Calculated properties

[r2SCAN+rVV10] Cu2O(100) with bridging OH at an areal density of 5.6/nm², standing in for copper's native oxide, full inhibitor layer of 3-hexyne (bound by hexyne + H* → C6H11*), 1.43 nm² periodic slab, molecular surface concentration 2.8 nm⁻² (remark: this layer may not form): ⟨d(C–O)⟩ for bonds to the surface = 1.35 angstrom, ⟨d(C–Cu)⟩ for bonds to the surface = 2.14 angstrom, average Bader partial charge of the largest surface-bound fragment of a molecule = 0.57 e, inhibitor-induced change in the dipole moment of the cell, relative to the uninhibited surface, positive if its positive end points away from the surface = 0.28 e Å
[PBEsol ΔSCF on r2SCAN geometries] Mo(110)/a-Al2O3/Mo(110) stack with 6.2 extra O atoms per nm², Al atom (bonded to 4 O at 1.77 to 1.79 Å; 3.2 Å into the amorphous Al2O3 from the electrode's outer plane) in a stack (remark: atoms' shifts narrowly missed their lab check; one small model of the interface; the stack has a lower, rebuilt form; the oxide's binding energies are probably too high): Fermi-level-referenced Al 2p binding energy (calibrated with one measured line) = 75.50 eV
[r2SCAN ΔSCF on r2SCAN+rVV10 geometries] bare Ir(111), Ir atom (bonded to 6 C, and to 3 Ir of the surface) of intact adsorbed (1,3-cyclohexadiene)(methylcyclopentadienyl)iridium, coverage 0.98 per nm² (remark: not checked against measurements; partly dissociated, with a bond stretched by over 18%; less sure for a transition metal in a compound): core-level Ir 4f7/2 binding-energy shift (relative to Ir bonded to 9 C in gaseous Ir(MeCp)(chd), after adding the adsorbate-free surface's work function) = 0.15 eV, initial-state part of the Ir 4f7/2 shift (relative to Ir bonded to 9 C in gaseous Ir(MeCp)(chd), after adding the adsorbate-free surface's work function) = 2.80 eV, final-state (screening) part of the Ir 4f7/2 shift (relative to Ir bonded to 9 C in gaseous Ir(MeCp)(chd), after adding the adsorbate-free surface's work function) = -2.65 eV
[ωB97M-V//ωB97X-D3(BJ)] OsO4⁺ → O⁺ + OsO3 in the gas phase (remark: not checked against measurements; the double hybrid and the other functionals disagree): dissociation energy (T = 0 K) = 5.45 eV
[HISS + transition-state theory with a kT/h prefactor] an O vacancy near the interface of Si4O5N2 on Si(001), 0.3 Å into the amorphous Si4O5N2 from interface 1, total charge 0, reaction: Si-Si + HCl → Si-Cl + H-Si (remark: one path at one site in one model; not checked against measurements): log10 of the zero-point-energy-corrected forward reaction frequency in Hz (s⁻¹) at 125 °C = -9.5, log10 of the zero-point-energy-corrected forward reaction frequency in Hz (s⁻¹) at 400 °C = -0.1, log10 of the ZPE-corrected reverse rate constant in s⁻¹ at 125 °C = -10.3, log10 of the ZPE-corrected reverse rate constant in s⁻¹ at 400 °C = -0.6
[rev-vdW-DF2] adsorbed H2 + adsorbed O → adsorbed OH + adsorbed H over W(110) (remark: this method missed its lab check): barrier height from the separately adsorbed reactants = 1.04 eV
[r2SCAN on r2SCAN+rVV10 geometries] clean a-InGaZnO4 slab, C atom (in a molecule with no bond to the surface; bonded to H and 3 F) of intact adsorbed CHF3, surface coverage 0.86 nm⁻² (remark: one small patch, and a learned potential made the glass; less sure, as electrons probably drifted into a level that the hole pulls down): final-state Bader charge of C, including the core-hole charge = 0.85 e, screening electrons gained by the adsorbate with the core hole (Bader count, which overstates charge transfer) = 0.14
[PBEsol] hydrogen-terminated Si(001) 2×1 surface, band of the Si-H stretch of SiH bonded to Ge and two Si (one mode per cell) at the reacting site after the step H* + H* → H2(g) (with one atom from each of two neighbouring top atoms that aren't dimerised (SiH-H and GeH-H); each site atom also has an outer H), 2.4 nm² supercell (remark: the product may have lower forms): average interatomic distance in the bonds that stretch = 1.506 angstrom